Simulation summary

[optB86b-vdW] PbPt2Te3 [P-3m1]: net magnetization = 0.00 μB per atom
[r2SCAN] Sn₄Cu₄Ca₃ [Immm]: net magnetization = 0.00 μB per atom
[r2SCAN] BiLa₃Te₂ [P3̄m1]: net magnetization = 0.00 μB per atom
[r2SCAN] Ti₁₀Ge₃As₃ [P6̄2m]: net magnetization = 0.00 μB per atom